First-principles data

Task: estimate the BEEF-vdW result for the (010) surface of GaAlB2P4 (space group Cm) (3.5 Å film).
Answer: ionization energy 6.01 eV

Q: What does r2SCAN give for CsRbCuAuCl6 (space group I-4m2)?
A: The mean atomic volume is 27.4 Å³ per atom.

Q: What does SG4 give for a Nb dopant on a Ti site in orthorhombic TiPd martensite (substituted fraction x = 1/16) (remark: doubtful: it includes the strain energy of another functional's geometry)?
A: The substitution energy is 0.59 eV.

Task: estimate the sX-LDA result for a (100) slab of BaFe$_{2}$Se$_{4}$ (space group I4/m, no. 87) (11.5 Å slab).
Answer: max. atomic spin moment m$_{s}$ 4.268 μB

Q: What does rVV10 give for a neutral vacancy on the Se sublattice (next to 2 Hf and 1 Ta) in HfTaSnSe$_{6}$ (space group Cm, no. 8) (27-atom cell, chemical potentials of the pure elements)?
A: The formation energy E$_{f}$ is 2.02 eV.

Q: What does PET-OMAD-S (machine-learned potential) give for Ag$_{2}$SiSe$_{3}$ (space group Cmc2$_{1}$, no. 36)?
A: The mean atomic volume is 23.9 Å³ per atom.

Task: estimate the SevenNet-l3i5 (machine-learned potential) result for a neutral Se-on-Pb antisite (site 3 of 4) in Pb$_{4}$SnSe$_{4}$Te (space group Cm, no. 8) (30-atom cell, chemical potentials of the pure elements).
Answer: formation energy E$_{f}$ 1.84 eV

Q: What does HSE06 give for RuCo$_{2}$Ni$_{3}$Al$_{6}$ (space group P2/m, no. 10)?
A: The theoretical band gap is 0.00 eV.